Simulation summary

crystal & space group & system & theory & remark & result \\
\hline
MgGa2HfO6 & R3 & - & PBEsol & doubtful & directionally averaged hole effective mass (harmonic mean) 2.287 mₑ \\
In2HfBr2I4 & C2/m, monoclinic & +1.5% (100) biaxial strain & r2SCAN & doubtful & directionally averaged hole effective mass (harmonic mean) 0.831 mₑ \\
C3BrN & P21/m & - & SCAN+rVV10 & - & directionally averaged hole effective mass (harmonic mean) 1.669 mₑ \\
scheelite-type SrMoO4 & I41/a & - & PBEsol & - & directionally averaged hole effective mass (harmonic mean) 2.483 mₑ \\
GaAlPAs & P3m1 & +3% biaxial strain in the (0001) plane & WC & - & directionally averaged hole effective mass (harmonic mean) 0.805 mₑ; energy difference ΔE with respect to the unstrained lattice 20.56 meV per atom; average in-plane stress (σ_xx + σ_yy)/2 (tensile > 0) 4.791 GPa \\
C2As2F12N2Te4 & P21/c, monoclinic & at 2 gigapascals & HSE06+D3(BJ) & doubtful & directionally averaged hole effective mass (harmonic mean) 2.810 mₑ \\
CuGaSi2O6 & R3 & at 10 GPa & HSE06 & doubtful & directionally averaged hole effective mass (harmonic mean) 4.056 mₑ \\
C6H16O4P2 & P-1, triclinic & - & rVV10 & doubtful & directionally averaged hole effective mass (harmonic mean) 1.617 mₑ \\